First-principles data

[PET-OMat-S (machine-learned potential)] monoclinic FeCo3B4 in Pm, no. 6, +0.5% uniaxial strain along [001]: volume = 7.8 Å³ per atom
[PBEsol0] TaVO5 in P1, on the lattice of TaNbO5: calculated band gap = 3.64 eV